DFT results

SrAl<sub>2</sub>HfO<sub>6</sub> [#123] was studied in GGA-PBE, where its mean electron effective mass equals 0.58 electron masses.
Within r2SCAN+D3(BJ), ordered Al<sub>0.5</sub>Ga<sub>1.5</sub>O<sub>3</sub> [#146] ((0001) biaxial strain, ε = -1.5%) is found to have a mean electron effective mass of 0.29 electron masses.